Simulation summary

crystal, symmetry, system, method, remark, result
matlockite-type BiOCl(001), -, -, band alignment in G0W0 (on r2SCAN's bands), -, G₀W₀ ionisation potential (IP) 8.73 eV; depth of the G0W0 conduction band minimum below the vacuum level at the most stable surface 4.70 eV
orthorhombic InAsO₄(110), "Pnma, #62", -, band alignment in G0W0 (on r2SCAN's bands), -, G₀W₀ ionisation potential (IP) 9.82 eV; depth of the G0W0 conduction band minimum below the vacuum level at the most stable surface 4.95 eV
rhombohedral WTaCsN₄(0001), "R3̄m, #166", -, band alignment in G0W0 (on r2SCAN's bands), -, G₀W₀ ionisation potential (IP) 4.28 eV; EA (G0W0) 1.19 eV
V2W2MoO14, Pmmn, (001) surface, band alignment in G0W0 (on r2SCAN's bands), the crystal distorts in a learned potential, G₀W₀ ionisation potential (IP) 8.71 eV; depth of the G0W0 conduction band minimum below the vacuum level at the most stable surface 6.87 eV
triclinic TlIn₂Ga₂O₁₀As(100), "P1̄, #2", -, band alignment in G0W0 (on r2SCAN's bands), -, G₀W₀ ionisation potential (IP) 8.30 eV; depth of the G0W0 conduction band minimum below the vacuum level at the most stable surface 5.07 eV
Cd5Zn(SH)S5Cl, Pmn21, (010) surface, band alignment in G0W0 (on r2SCAN's bands), -, G₀W₀ ionisation potential (IP) 8.13 eV; depth of the G0W0 conduction band minimum below the vacuum level at the most stable surface 5.37 eV
orthorhombic BiO₄I(010), "Pca2₁, #29", -, band alignment in G0W0 (on r2SCAN's bands), -, G₀W₀ ionisation potential (IP) 7.17 eV; depth of the G0W0 conduction band minimum below the vacuum level at the most stable surface 3.20 eV
monoclinic GaPbF₇(110), "P2₁/c, #14", -, band alignment in G0W0 (on r2SCAN's bands), -, G₀W₀ ionisation potential (IP) 13.37 eV; depth of the G0W0 conduction band minimum below the vacuum level at the most stable surface 8.57 eV